Simulation summary

HSE06 predicts that an O vacancy with added H near the interface of orthorhombic Hf0.5Zr0.5O2(100) on amorphous Al2O3 (0.7 Å into the amorphous Al2O3 from interface 1) (remark: one site in one model; a metastable level; the passivant doesn't stay bonded at the defect; its depth differs with its charge; this method missed its lab check) has a trap energy above the o-Hf0.5Zr0.5O2 valence band maximum, +3/+2 transition of 4.21 eV.